[HISS] intermetallic ScCoPt₂ (P4/mmm, no. 123): calculated band gap E_g = 0.00 eV